formula; symmetry; functional; remark; ΔE_mix vs. Fm-3m NaCl and Fm-3m CsCl [meV/atom]
CsNaCl2; P4/mmm, no. 123; r2SCAN+D3(BJ); doubtful: it includes the strain energy of another functional's geometry; 194.4